First-principles data

Q: What does rVV10 give for a freestanding sheet of Ti2VSn2S10 (C2/m, No. 12) (2-layer-thick film)?
A: The D(E) averaged from about 0.2 eV below to about 0.2 eV above EF is 0.262 states/eV per atom, the spin polarization near EF is 92.42 % and the largest atomic spin magnetic moment is 0.939 Bohr magnetons.